First-principles data

## SrPd₂Al (Pmmn, orthorhombic)
r²SCAN results
V/N: 22.1 Å³ per atom

## TiNi₁₅Si₂₄ (P3m1, trigonal)
r²SCAN results
V/N: 13.2 Å³ per atom